{"formula": "Cl-terminated Ge(100)-(2×1) (one Cl per dimer atom)", "case": "surface Ge atom (bonded to 3 Ge, and to N of the adsorbate; 1.8 Å below the adsorbate-free surface's top heavy atom) beside reacted Hf(NMe2)4 (turned into C8H24ClHfN4 (with Cl from the slab, on Ge)), θ = 0.78 nm⁻²", "xc": "r²SCAN ΔSCF on r²SCAN+rVV10 geometries", "remark": "its lab check passed, but had no case like this; a 3p hole stands in for the 3d one; other products may be lower; less sure, as electrons probably drifted into a level that the hole pulls down", "Ge 3d5/2 BE (vs. E_vac of the adsorbate-free surface, one-point calibration to experiment) [eV]": 35.70, "ΔBE(Ge 3d5/2) vs. the substrate peak [eV]": 0.46, "final-state component of the Ge 3d5/2 CLS (referenced to the substrate line) [eV]": 0.18}